the gas-phase reaction cyclo[C(CCH2)CHCHCHCH] → cyclo[C(CCH)CHCHCHCH] + H was studied in r2SCAN+rVV10//PBE0-D3(BJ), where its reaction enthalpy Δ_rH at T = 298 K equals 335.6 kJ/mol. the gas-phase reaction PdCp(allyl) + H2O → PdCp(OH) + propene was studied in ωB97M-V//PBE0-D3(BJ) (remark: not checked against measurements; unsure, as CCSD(T) disagrees; a ground state's spin is unsure), where its reaction enthalpy ΔH_r at T = 298 K equals 155.1 kJ/mol, its Gibbs energy change on reaction at 298 K and 1 bar equals 138 kJ/mol, its Gibbs energy change on reaction at 500 K and 1 bar equals 126 kJ/mol and its Gibbs energy change on reaction at 700 K and 1 bar equals 115 kJ/mol. Within optB88-vdW//PBE0-D3(BJ), the gas-phase reaction CH2CHCHCCCH2 → CH2CCHCCCH2 + H (remark: not checked against measurements) is found to have a reaction enthalpy Δ_rH at T = 298 K of 376.8 kJ/mol. Within r2SCAN-D4//ωB97X-D3(BJ), the silyl-transfer reaction CoCl2 + SiH4 → Co(SiH3)Cl + HCl in the gas phase (remark: not checked against measurements) is found to have an enthalpy change of the reaction at 298 K of 148.6 kJ/mol. the gas-phase reaction InH2Et → InH3 + C2H4 was studied in ωB97M(2)//PBE0-D3(BJ) (remark: not checked against measurements), where its reaction enthalpy ΔH_r at T = 298 K equals 100.8 kJ/mol. the gas-phase ligand exchange Rh(acac)(cod) + SiH2Cl2 → Rh(cod)Cl + SiH2ClOC(CH3)(CHC(CH3)(O)) (acac: acetylacetonate, cod: 1,5-cyclooctadiene) was studied in ωB97M-V//ωB97X-D3(BJ) (remark: not checked against measurements), where its enthalpy change of the reaction at 298 K equals 65.5 kJ/mol, its reaction Gibbs energy Δ_rG at 100 °C and 1 bar equals 53.9 kJ/mol, its reaction Gibbs energy Δ_rG at 200 °C and 1 bar equals 50.7 kJ/mol, its reaction Gibbs energy Δ_rG at 300 °C and 1 bar equals 47.5 kJ/mol and its reaction Gibbs energy Δ_rG at 400 °C and 1 bar equals 44.2 kJ/mol. Within r2SCAN-D4//PBE0-D3(BJ), the gas-phase reaction Ru(CH2CHCHCH2)(PhEt) → Ru(PhEt) + CH2CHCHCH2 (PhEt: ethylbenzene) (remark: not checked against measurements) is found to have a reaction enthalpy Δ_rH at T = 298 K of 362.1 kJ/mol. Within PBE0-D3(BJ)//ωB97X-D3(BJ), the ligand-exchange pathway from PtF6 + Al(CH3)3 to Pt(CH3)F5 + Al(CH3)2F in the gas phase (remark: not checked against measurements; a species has a lower, rearranged form; strong spin-orbit coupling is left out; a species is a high-lying triplet, not what would really form) is found to have an enthalpy change of the reaction at 298 K of -293.2 kJ/mol. Within PBE0-D3(BJ)//ωB97X-D3(BJ), the gas-phase reaction Ru(chd)(CO)2 + SiH3OH → RuH(OSiH3)(chd)(CO)2 (second reactant: a molecular model of a lone silanol, in its smallest model; surface modeled: silica; chd: 1,3-cyclohexadiene) (remark: not checked against measurements; the path may end in a higher isomer of the product) is found to have an enthalpy change of the reaction at 298 K of -3.4 kJ/mol. Within r2SCAN-D4//ωB97X-D3(BJ), the gas-phase reaction CH3CH2OH + Si(O)(OSiH3)3 → CH3CHOH + Si(OH)(OSiH3)3 (second reactant: a molecular model of a non-bridging oxygen, which is an Si-O radical; surface modeled: silica) (remark: not checked against measurements) is found to have an enthalpy change of the reaction at 298 K of -118.9 kJ/mol. Within RPBE//PBE0-D3(BJ), the gas-phase reaction Si(CH3)3(N(C(CH3)(NCH(CH3)2))(CH(CH3)2)) → Si(CH3)3(N(C(CH3)(NH))(CH(CH3)2)) + CH3CHCH2 (remark: not checked against measurements; a species has a lower, rearranged form) is found to have a reaction enthalpy Δ_rH at T = 298 K of 29.7 kJ/mol. Within r2SCAN+rVV10//PBE0-D3(BJ), the gas-phase reaction Hf(CH3)2Cp2 → Hf(cyclo[CCHCHCHCH])(CH3)Cp + CH4 (remark: not checked against measurements) is found to have a reaction enthalpy Δ_rH at T = 298 K of 221.8 kJ/mol. the gas-phase reaction Pb(OMe)2 → PbH(OMe) + HCHO was studied in ωB97M-V//PBE0-D3(BJ) (remark: not checked against measurements), where its reaction enthalpy ΔH_r at T = 298 K equals 143.2 kJ/mol, its Gibbs energy change on reaction at 298 K and 1 bar equals 100 kJ/mol, its Gibbs energy change on reaction at 500 K and 1 bar equals 68 kJ/mol and its Gibbs energy change on reaction at 700 K and 1 bar equals 36 kJ/mol. the ligand-exchange pathway from MoF6 + Zn(C2H5)2 to Mo(C2H5)F5 + Zn(C2H5)F in the gas phase was studied in PW6B95-D3(BJ)//ωB97X-D3(BJ) (remark: not checked against measurements), where its enthalpy change of the reaction at 298 K equals -21.5 kJ/mol. the gas-phase reaction Al(CH3CH(CH2)CH3)2Br → Al(CH3CH(CH2)CH3)(CH3CHCH2)Br + CH3 was studied in ωB97M(2)//PBE0-D3(BJ) (remark: not checked against measurements), where its reaction enthalpy Δ_rH at T = 298 K equals 333.4 kJ/mol. the ligand-exchange pathway from SiH(CH3)3 + Zn(C2H5)2 to Si(CH2CH3)(CH3)3 + ZnH(C2H5) in the gas phase was studied in PBE0-D3(BJ)//ωB97X-D3(BJ) (remark: not checked against measurements), where its enthalpy change of the reaction at 298 K equals -27.6 kJ/mol.